compound; case; method; electronic energy gap (quartet minus sextet) [eV]
gaseous Fe(iPr-amd)2⁺; sextet, cation of: bis(N,N'-diisopropylacetamidinato)iron; ωB97M-V//ωB97X-D3(BJ); 0.22